optB88-vdW//r2SCAN+rVV10 gives the reaction HfCp(NMe2)3 → C11H22HfN3* + H* (by C-H scission; HfCp(NMe2)3 = (cyclopentadienyl)tris(dimethylamido)hafnium) at a full inhibitor layer of thiophene (bound by thiophene → C4H4S*; 2.5 per nm²) on clean (0001) facet of Ru (slab cell with a surface area of 1.57 nm²) (remark: not checked against measurements) a TS energy relative to separated reactants of -0.22 eV, a ΔE‡ (from the adsorbed state) of 0.89 eV, a ΔETS = ETS(with inhibitor) − ETS(without inhibitor), best site on each surface of 1.95 eV and a ΔE_rxn (separated reactants → adsorbed products) of -0.28 eV. HSE06-D3(BJ)//r2SCAN+rVV10 predicts that methylsilane adsorbed on amorphous Si2N2O with 1.7 NH2, 3.4 OH and 3.4 NH per nm² (1.18 nm² cell) (remark: not checked against measurements; one patch of a glass that a learned potential made; the slab has a lower form) has a molecular adsorption energy (negative if bound) of -0.48 eV.